Calculated properties

hexagonal Cr2AlC(0001) with a body-centered cubic Na(111) overlayer, fit 2; r2SCAN+rVV10; ideal work of separation (W_sep) 1.39 J m⁻²; d_min (film–substrate) 2.83 angstrom; contact potential difference Φ(Na) − Φ(Cr2AlC) -2.07 eV
cubic BaF2(111) with an orthorhombic CrB(010) overlayer; r2SCAN+rVV10 (remark: this method failed a lab check: work of separation); ideal work of separation (W_sep) 0.686 J m⁻²